gaseous Cu(hfac)(vtms), name: (hexafluoroacetylacetonato)(vinyltrimethylsilane)copper
functional: ωB97X-D3(BJ)
r(Cu-O) (center to ligand): 1.970 Å
minimum Cu–C distance between central atom and ligand: 2.018 Å
maximum centre-to-ligand Cu–C distance: 2.025 Å
θ_O-Cu-O: 94 deg
smallest O-Cu-vtms angle: 132 degrees
largest O-Cu-vtms angle: 133 degrees

InGaZnO4 with an amorphous structure, Ga atom (bonded to 4 O; 3.59 Å from the defect) at interstitial H (charge +1; as a hydroxyl; nearest metals Zn at 2.4 Å, Zn at 2.5 Å, Zn at 2.5 Å, In at 2.7 Å and Ga at 2.9 Å)
functional: HSE06 on r2SCAN geometries
remark: such values missed their lab check; a learned potential made the glass; the sign means little, as η is near 1
C_Q(⁷¹Ga): -17.6 MHz

I-adsorbed NiAl(110) (θ = 8.7 I/nm², initially adsorbate-free surface), lateral cell area of 0.92 nm²
functional: r2SCAN+rVV10
remark: a rebuilt layer, which a real surface needn't reach
total number of ruptured back bonds in the cell: 6

hydroxylated anatase TiO2(001), with 4.7 terminal OH per nm², after adsorbing 6.2 HCl per nm², 1.28 nm² cell
functional: r2SCAN+rVV10
mean net atomic charge (Bader) of added H with 1 O neighbors: 0.63 e
⟨d(H–O)⟩ for added H bonded to 1 O: 0.988 Å

gaseous TiCl3Br⁻, doublet, anion of: bromotrichlorotitanium
functional: ωB97X-D3(BJ)
r(Ti-Cl) (center to ligand): 2.275 Å
internuclear separation R(Ti–Br): 2.436 Å
smallest angle between Ti–Br and Ti–Cl bonds at the same Ti atom: 106 deg
widest Br–Ti–Cl angle: 111 deg
smallest ∠(Cl–Ti–Cl): 106 deg
maximum bond angle θ(Cl-Ti-Cl): 113 deg

GaNiHf (P-62m), at the r2SCAN equilibrium geometry
functional: DFT-PBEsol
ballistic-limit conductance per cross-sectional area, current crossing the (0001) plane: 0.579 ×10¹⁵ S/m²
ballistic-limit conductance per cross-sectional area, current crossing the (10-10) plane: 0.0789 ×10¹⁵ S/m²
ballistic-limit conductance per cross-sectional area, current crossing the (11-20) plane: 0.0788 ×10¹⁵ S/m²
ballistic-limit conductance per cross-sectional area, current crossing the (10-11) plane: 0.502 ×10¹⁵ S/m²

the reaction MoH2(Cp)* → MoH2* + (Cp)* on Mo(110)
functional: RPBE//rev-vdW-DF2
Ea from the adsorbed reactant: 0.98 eV

gas-phase reaction SbH2(NHMe) → SbH3 + HN=CH2
functional: PBE0-D3(BJ)
remark: not checked against measurements
ΔH^‡(298 K), single step: 293.3 kJ/mol
entropy change from reactants to transition state at 298 K and 1 bar, one step: -9 J/(mol K)

AbA CaC-stacked parallel heterobilayer of MoSe2 atop WSe2, stacking listed bottom to top, anions in uppercase, strained to a common in-plane lattice constant, symmetric dual-gate doping, electronic temperature 300 K, fixed atomic positions
functional: DFT (LDA)
remark: not checked against measurements
fraction of the added charge held by layer 1 from the bottom with the stack doped to 3×10¹³ holes per cm²: 0.58
fraction of the added charge held by layer 2 from the bottom with the stack doped to 3×10¹³ holes per cm²: 0.42
fraction of the added charge held by layer 1 from the bottom with the stack doped to 1×10¹³ holes per cm²: 0.58
fraction of the added charge held by layer 2 from the bottom with the stack doped to 1×10¹³ holes per cm²: 0.42
fraction of the added charge held by layer 1 from the bottom with the stack doped to 0.3×10¹³ holes per cm²: 0.58
fraction of the added charge held by layer 2 from the bottom with the stack doped to 0.3×10¹³ holes per cm²: 0.42

aqueous-phase reaction of H2O with SiH2(OH)-SiH2SiH3 (Si cluster model) that breaks the Si-Si bond, model with 3 extra explicit waters, reacting directly in pure water without forming an adduct
functional: ωB97M-V/C-PCM//B3LYP-D4
remark: this method missed its lab check
ΔG(separated reactants → reactant complex) at 25 °C: 16.1 kJ/mol
Gibbs free energy of TS1 (Si–O formation, Si–Si cleavage and H transfer) relative to the separated reactants at 25 °C: 102.3 kJ/mol
Gibbs energy with respect to the infinitely separated reactants of the intermediate with the bond cleaved and a new group attached to the centre at 25 °C: 79.5 kJ/mol
TS2 free energy vs. free reactants (2 H transfers, 25 °C): 82.5 kJ/mol
ΔGPC relative to isolated reactants (T = 25 °C): -86.1 kJ/mol

aqueous-phase reaction of H2F3⁻ with SiH(SiH3)2-SiH3 (Si cluster model) that breaks the Si-Si bond, microsolvated by 3 extra waters, 1 mol/L etchant, associative route
functional: ωB97M-V/SMD//B3LYP-D4
remark: this method missed its lab check
ΔG(separated reactants → reactant complex) at 25 °C: 30.5 kJ/mol
ΔG_TS1 vs. isolated reactants (Si–F bond making plus 3 H transfers, T = 25 °C): 77.7 kJ/mol
relative Gibbs energy of the intermediate adduct (25 °C, separated reactants taken as zero): 68.3 kJ/mol
G(TS2) − G(separated reactants) for Si–Si breaking with 2 H transfers at 25 °C: 111.2 kJ/mol
ΔGPC relative to isolated reactants (T = 25 °C): -48.9 kJ/mol

the reaction MoCl5* + SiI3* → MoCl4* + SiClI3* on Si-terminated tetragonal MoSi2(112)
functional: rev-vdW-DF2
remark: this method missed its lab check; close to its periodic image, so may depend on the cell's size; a much lower path may exist; only an estimate, as no saddle converged; further bonds break past the saddle
reaction barrier referenced to the separately adsorbed reactants: 1.15 eV